clean (001) face of HfO2 in the monoclinic phase, C atom (bonded to 3 H and C; 1.9 Å above the adsorbate-free surface's top heavy atom) of intact adsorbed AlEt3, coverage 0.95 per nm²
functional: HSE06 ΔSCF on r²SCAN+rVV10 geometries
remark: its lab check passed, but had no case like this; the surface is metastable, as it has a lower form; at best metastable, as a reacted form is lower
EB(C 1s) (adsorbate-free surface E_vac = 0, calibrated to one experimental line): 290.35 eV

hydroxylated α-Al2O3(0001) surface with 15.3 bridging OH groups per nm², C atom (in a molecule with no bond to the surface; bonded to O and 2 C; one of 2 alike) of intact adsorbed 2,2,6,6-tetramethyl-3,5-heptanedione (enol), coverage 0.73 per nm²
functional: r²SCAN ΔSCF on r²SCAN+rVV10 geometries
remark: its lab check passed, but had no case like this; less sure, as electrons probably drifted into a level that the hole pulls down
EB(C 1s) (adsorbate-free surface E_vac = 0, calibrated to one experimental line): 291.91 eV

OH-terminated α-cristobalite SiO2(101) bearing 4.9 single Si–OH groups per square nanometer, C atom (in C5H7CuO2; bonded to 3 H and C; one of 2 alike) of the adsorbed product of the step O-H* + Cu(acac)2 → O-Cu(acac)* + Hacac, coverage 0.61 per nm²
functional: r²SCAN ΔSCF on r²SCAN+rVV10 geometries
remark: its lab check passed, but had no case like this; the product may have lower forms
EB(C 1s) (adsorbate-free surface E_vac = 0, calibrated to one experimental line): 290.90 eV